First-principles data

formula, case, method, remark, initial-state part of the Zr 3d shift (relative to the same atom without the defect) [eV], final-state (screening) part of the Zr 3d shift (relative to the same atom without the defect) [eV]
orthorhombic Hf₀.₅Zr₀.₅O₂(100) film on an amorphous SiO₂ substrate, Zr atom (bonded to 1 F at 2.13 Å and 6 O at 2.13 to 2.34 Å; bonded to the added F; 1.6 Å into the orthorhombic Hf0.5Zr0.5O2 from the interface) at an O vacancy with added F (charge 0; spin moment 1 μB; 0.7 Å into the orthorhombic Hf0.5Zr0.5O2 from the interface) in a stack, PBEsol ΔSCF on HSE06 geometries, atoms' shifts narrowly missed their lab check; one small model of the interface; the alloy is an ordered stand-in, 0.03, -0.88